Calculated properties

Task: estimate the r²SCAN result for the carbon–aluminum complex (CO–AlHf) in HfZrO4 in #7 (ordered alloy, ground-state structure in each charge state) (remark: not checked against measurements).
Answer: transition level (3+/0) above Ev 2.58 eV, dε(+3/0)/dP, referenced to the VBM 0 meV/GPa and ∂(E_CBM − ε(+3/0))/∂P 13 meV/GPa

Q: What does rev-vdW-DF2 give for the band of the O-H stretch of OH bonded to Hf (the higher in wavenumber of 2 such; one mode per cell) at the reacting site after the step Hf-O-H* + SiH3(NiPr2) → Hf-O-SiH3* + HNiPr2 (earlier: HfCl4 binds at O-H and loses Cl as HCl, then H2O replaces the grafted group's Cl with OH, releasing HCl (three times)) on OH-terminated α-cristobalite SiO2(101) with 4.9 single Si-OH groups per nm² (lateral cell size 1.6 nm²) (remark: not checked against measurements; the product may have lower forms)?
A: The IIR per cell (E ⊥ surface) is 1.0 km/mol.

Task: estimate the r²SCAN result for oxygen vacancy in low-density amorphous InGaZnO4 (5.53 g/cm³) (168-atom cell, configuration 8) (remark: a learned potential made the glass; not checked against measurements).
Answer: long-range diffusion barrier relative to the most stable site, q = +2 1.28 eV

Task: estimate the r²SCAN+rVV10//rev-vdW-DF2 result for SiI2OC(CH3)(CHC(CH3)(O)) adsorbed on Si-terminated NiSi2(111) (remark: the same calculation in rev-vdW-DF2 missed its lab check).
Answer: formation energy against CH4(g), H2O(g), SiH4(g), HI(g) and H2(g) 1.57 eV

Q: What does HSE06 give for Cr on Zn's site in wurtzite ZnO in P63mc (charge +2, spin 1, about C3v symmetry, nucleus: Zn with 4 O at 1.94 to 2.11 Å, 3.27 Å from the atom with the most spin, mean of 9 alike) (remark: the isotropic part lacks core polarization)?
A: The a_iso(⁶⁷Zn) is 2.31 MHz and the axial hyperfine parameter b(⁶⁷Zn) (where A∥ = a + 2b) is 0.22 MHz.

Q: What does rev-vdW-DF2 give for the reaction Rh(C2H4)(Cp)* → Rh(Cp)* + C2H4* on Al/Rh-terminated RhAl(110) (remark: this method missed its lab check; no saddle, as the path falls straight to the products)?
A: The peak energy of the proposed reaction pathway with respect to the adsorbed reactant is 0.61 eV.

Task: estimate the rev-vdW-DF2//r²SCAN+rVV10 result for the clean Ir(111) surface after uptake of 1.3 Cl atoms/nm² (lateral cell area of 0.76 nm²) (remark: r2SCAN+rVV10 missed its lab check on level shifts).
Answer: surface work function 5.48 eV and change in surface work function compared with the surface before modification -0.28 eV

Q: What does r²SCAN+rVV10 give for polar orthorhombic (Pca21) HfO2 with Al on 12.5% of the cation sites and Nb on 12.5% of the cation sites (cell and ions relaxed to zero stress, single Hf24Al4Nb4O64 SQS cell, single-domain state, 1 along the long axis, 3 along P measured from the fluorite phase) (remark: not checked against measurements)?
A: The e33 is -2.09 C m⁻², the e31 is -3.73 C m⁻², the e32 is -2.04 C m⁻², the e15 is -0.70 C m⁻² and the e24 is 0.43 C m⁻².

Q: What does optB88-vdW//rev-vdW-DF2 give for the elementary step TiF4* + AlH2* → AlH2F* + TiF3* on the Al-terminated (110) surface of γ-TiAl (remark: this method puts whole depositions too far uphill; a bond is so stretched that an adsorbate may be little more than its pieces)?
A: The energy change of the surface reaction, each species adsorbed on its own is 0.42 eV.

Task: estimate the PBE0-D3(BJ)/SMD//B3LYP-D4 result for the aqueous oxidation of the Si-As bond of SiH2(OH)-AsH2 (a cluster model of arsenic-doped silicon) by HO2⁻ (3 further explicit waters, etchant at 1 mol/L, multistep oxidation) (remark: this method missed its lab check).
Answer: Gibbs free energy of the reactant complex relative to the separated reactants at 25 °C -15.6 kJ mol⁻¹, Gibbs free energy change at 25 °C from the separated reactants to transition state 1 (Si-O bond-forming step) 26.3 kJ mol⁻¹, ΔGIM relative to the sum of the isolated reactants (adduct intermediate, T = 25 °C) -4.0 kJ mol⁻¹, G_rel of TS2 (As–O formation, Si–As and O–O scission, H-transfer, 25 °C, zero at isolated reactants) 19.3 kJ mol⁻¹ and Gibbs free energy of the product complex relative to the separated reactants at 25 °C -369.3 kJ mol⁻¹

Task: estimate the RPBE at r²SCAN's lattice result for the hydrogen–scandium complex (H_{i}–Sc_{Ga}) in wurtzite GaN (charge +1, Cs symmetry, local vibrational mode: the highest of 5, mainly a stretch of N-H).
Answer: harm. freq. 3261 1/cm

Task: estimate the r²SCAN+rVV10//rev-vdW-DF2 result for dissociation of adsorbed SiF2I into SiFI* and F* on Si-terminated TaSi2(10-12) (remark: the same calculation in rev-vdW-DF2 missed its lab check).
Answer: energy barrier for the surface reaction from the adsorbed initial state 0.63 eV